Crystal	Symmetry	Case	Theory	ΔHf [eV per atom]	expt.
beta-MnO2	-	-	r2SCAN+U	-1.8	formation enthalpy -520 kJ/mol, or -1.796 eV/atom (pyrolusite, 298 K)
ZrBe3	R-3m	-	r²SCAN	-0.2	-
ScOsO4	I-4m2	-	HSE	-2.0	-
C2F4	P21/c	-	optB86b-vdW	-1.2	-
ZrRuF8	P-1	no spin	r2SCAN+rVV10	-2.9	-
Ba(O2)Cl	P-4m2	-	r²SCAN	-1.8	-
Sc2MnAlBi	P1	-	r2SCAN+rVV10	-0.4	-
Ca3Sb2As4	C2/m	-	r2SCAN+rVV10	-0.8	-
ZrNb3Fe8	P-4m2	-	r²SCAN	-0.1	-
W6Ge	P4/mmm	-	r²SCAN	0.2	-
Al2WN4	P63/mmc	-	r²SCAN	-0.9	-
LaCu2InO5	Pna21	-	r²SCAN	-1.8	-
Ti2MoCr	C2/m	-	r²SCAN	0.0	-
AgZn3ScSe5	P3m1	-	r2SCAN+rVV10	-1.0	-
Hf2Ni3Cu4Cd2Zn	P63mc	-	r²SCAN	-0.2	-
Fe2GeO5	I41/amd	-	r2SCAN+U	-1.7	-
ErMn7O12	Im-3	-	r2SCAN+U	-2.2	-
ScW2CoB3	Cmcm	-	r²SCAN	-0.4	-
ReMnGe2	P21	-	r²SCAN	0.0	-
LaAu	Pnma	no spin	r²SCAN	-0.9	-
Sc3VO6	R-3	-	r2SCAN+U	-3.6	-
Ag2OF	P-6m2	-	r²SCAN	-0.5	-
Co4Ni8Zn3Ga	Pm-3m	-	r²SCAN	-0.1	-
Sr3Cr2O7	I4/mmm	-	r2SCAN+U	-2.7	-
ordered Hg0.25Cd0.75Te	Pmn21	-	r2SCAN+rVV10	-0.4	-
LuCoTl2	Pmma	-	r²SCAN	-0.1	-
Y2Pt3Si	P21/c	-	r²SCAN	-1.3	-
pyrite-type PdAs2	-	-	r²SCAN	-0.3	-
Sc2TiSnO6	P-3c1	-	r2SCAN+rVV10	-3.2	-
CuFe2O4	Pnma	-	r2SCAN+U	-1.4	CuFe2O4 (phase not stated): formation enthalpy -966.5 kJ/mol (298 K)
LuGaO	P42/mmc	-	r²SCAN	-2.2	-
Ba2Hg6ScCr3Os4O24	R-3	-	r2SCAN+rVV10	-1.6	-